Calculated properties

Within PBEsol, CaInAlGe2 (No. 156) is found to have a formation energy per atom of -0.32 eV atom⁻¹.